Q: What does r²SCAN+rVV10//rev-vdW-DF2 give for CO-precovered Rh(111) (9.9 CO per nm²) with adsorbed NH2NH (1.01 nm² cell) (remark: the same calculation in rev-vdW-DF2 missed its lab check on clean surfaces; the slab's lower magnetic state isn't used)?
A: The formation energy relative to NH3(g) and H2(g) is 0.37 eV and the adsorption energy penalty vs. the clean surface (positive = weaker binding) is -0.05 eV.

Q: What does r²SCAN ΔSCF on r²SCAN+rVV10 geometries give for a Cl atom (in Cl4Ta; bonded to Ta) of the adsorbed product of the step TaCl5 → TaCl4* + Cl* on uncovered (111) face of copper (coverage 1.14 per nm²) (remark: not checked against measurements; the product may have lower forms)?
A: The ΔEB(Cl 2p3/2) + Φ(adsorbate-free surface), relative to the average over 5 Cl bonded to Ta in gaseous TaCl5 is -2.45 eV, the initial-state part of the Cl 2p3/2 shift (relative to Cl bonded to Ta in gaseous TaCl5, a mean over 5 such atoms, after adding the adsorbate-free surface's work function) is -0.31 eV and the final-state (screening) part of the Cl 2p3/2 shift (relative to Cl bonded to Ta in gaseous TaCl5, a mean over 5 such atoms, after adding the adsorbate-free surface's work function) is -2.14 eV.

Q: What does r2SCAN give for SiC (carborundum) (space group F-43m) (in shear on (110) along [1-10], other stresses relaxed)?
A: The strain normal to the shear plane at 1.4% shear strain is 0.0 %, the strain normal to the shear plane at 3.5% shear strain is -0.1 %, the strain normal to the shear plane at 7% shear strain is -0.3 %, the strain normal to the shear plane at 10.5% shear strain is -0.6 %, the strain normal to the shear plane at 14% shear strain is -1.1 % and the strain normal to the shear plane at 17.5% shear strain is -1.7 %.

Task: estimate the PBEsol ΔSCF on r²SCAN+rVV10 geometries result for an O atom (bonded to O, and to Ge of the surface; one of 2 alike) of intact adsorbed O3 on bare Ge(100), with buckled dimers (p(2×2)) (coverage 0.78 per nm²) (remark: at best metastable, as a reacted form is lower; less sure, as electrons probably drifted into a level that the hole pulls down).
Answer: binding energy Eb of the oxygen 1s level with respect to the vacuum level of the surface without adsorbates (calibrated to one measured line) 536.12 eV

Task: estimate the harmonic transition-state theory on r²SCAN+rVV10//rev-vdW-DF2 result for the transfer of one hydrogen atom from (CH3)2NNH2* to the surface, leaving CH3N(CH2)NH2*, on Ru(0001) initially covered with 1.9 Cp rings/nm² (1.59 nm² cell) (remark: the same calculation in rev-vdW-DF2 missed its lab check on clean surfaces' barriers; any barrier to entering the layer is left out; may be too fast, as any rise to the separated fragments isn't counted).
Answer: log10 of the reactive uptake coefficient at 300 °C, excluding site blocking by the layer 0.0

Task: estimate the r²SCAN molecular dynamics result for a primary Mo recoil in MoS2 (molybdenum(IV) sulfide) (2H polytype, bonded to 6 S, 150-atom cell at 0 K, at r2SCAN+rVV10's lattice, kicked along [-0.32 1 -0.68 -0.47], 16° from pointing at a bonded neighbour, on a line that passes 0.7 Å from the S atom 2.3 Å ahead, one trajectory after a recoil of 22.6 eV).
Answer: excess potential energy over the defect-free crystal at t = 6.38 fs 2.47 eV, excess potential energy over the defect-free crystal at t = 10 fs 5.66 eV, excess potential energy over the defect-free crystal at t = 14.11 fs 8.32 eV, excess potential energy over the defect-free crystal at t = 20.18 fs 7.46 eV, excess potential energy over the defect-free crystal at t = 30.93 fs 9.11 eV and excess potential energy over the defect-free crystal at t = 45.97 fs 12.32 eV

Q: What does r2SCAN give for the Al_B–Si_B pair in hexagonal boron nitride (at the measured lattice, charge +1, atom: Al with 4 N at 1.75 to 2.09 Å, part of the defect)?
A: The Al Bader charge q (ground state) is 2.40 e.

Q: What does HSE06 ΔSCF on r²SCAN geometries give for the O atom (of those within 4 Å) whose 1s level changes most at an O vacancy holding one H (charge +1) in amorphous indium-zinc oxide (5:1 In:Zn) (remark: not checked against measurements; a learned potential made the glass; without the cell's charged background, about 0.2 eV higher per unit of positive charge; some sites include a lasting rearrangement of the glass)?
A: The average O 1s binding energy shift of 21 sites with respect to the O average in the defect-free film is 0.19 eV, the lowest of 21 site-resolved oxygen 1s binding-energy shifts, with the oxygen mean in the defect-free film taken as zero is -0.30 eV, the highest O 1s core-level shift among 21 sites, relative to the mean O 1s binding energy of the defect-free film is 0.73 eV, the average O 1s BE shift for the 8 sites with 3 In and 1 Zn nearest neighbors (vs. the O mean in the defect-free film) is 0.36 eV and the mean O 1s core-level binding-energy shift over the 9 sites bonded to 4 In (relative to the O mean in the defect-free film) is 0.06 eV.

Q: What does r²SCAN on HSE06 geometries give for Co on Ga's site in InGaZnO4 (space group P2/m) (Ga and Zn ordered in rows, charge -1, spin 3/2, about Cs symmetry, nucleus: O with 1 Ga at 1.85 Å, 2 Zn at 1.96 Å and 1 Co at 2.26 Å, 2.26 Å from the atom with the most spin)?
A: The ¹⁷O nuclear quadrupole coupling e²Qq/h is 3.39 MHz and the integrated spin magnetization in the atom's Voronoi volume is 0.036 electrons.

Q: What does a mean-field microkinetic model on RPBE//rev-vdW-DF2 (worse than guessing on published processes) give for thermal ALD of Mo on Mo(110) using MoCp2Cl2 followed by HCOOH (doses: 10 Pa for 2 s then 100 Pa for 10 s, with 5 s purges) (remark: this model missed its lab check; the precursor already loosens a ligand as it lands; the model has no sink for the precursor's carbon, so any that stays limits growth; saturation is unsure, as dense layers rebuild the surface; no growth of Mo; that may be false, as this functional puts deposition too far uphill)?
A: The net number of Mo atoms deposited per unit area per cycle at 400 °C is 0.00 atoms/nm².

Task: estimate the HISS result for Au_Ga in beta-gallia (on the Ga site with 6 O neighbours at a mean 2.00 Å, net spin 1 μB at charge -1 and 0 μB at charge -2) (remark: it has rearranged away from the named sites; such values missed their lab check).
Answer: E_opt (vertical), electron photoionization to the conduction band from charge -2 2.85 eV

Task: estimate the PBEsol ΔSCF on r²SCAN geometries result for the In_Hf–Cu_i pair in monoclinic hafnium dioxide (charge 0, atom: O with 1 Cu at 2.05 Å, 3 Hf at 2.18 to 2.28 Å and 1 In at 2.31 Å, 2.1 Å from the defect) (remark: such values missed their lab check).
Answer: ΔEB(O 1s) relative to the same site in the perfect lattice 0.09 eV and O 1s core-level binding energy shift relative to the average over O sites in the perfect crystal 0.33 eV